Calculated properties

compound & symmetry & system & method & remark & result \\
\hline
HfZrCrMo3 & R3m & - & PBEsol & without LO-TO splitting & top optical phonon 345 cm-1 \\
Au$_{2}$PtTi & P4/mmm & - & PET-OMat-S (machine-learned potential) & - & shear modulus (Hill average) 34.92 GPa; Young's modulus (Hill average) 97.97 GPa; elastic constant C11 218.0 GPa; elastic constant C12 153.6 GPa; elastic constant C13 141.6 GPa; elastic constant C33 206.5 GPa \\
ordered TiIn$_{0.2}$Al$_{0.8}$ & P4/mmm & - & PBEsol & - & bulk modulus 118 GPa \\
Sr3ZnMg3Si2 & P-62m & on the lattice of Sr3ZnAl3Si2 & revTPSS & - & density of states within about 0.2 eV of the Fermi level 0.709 states/eV per atom \\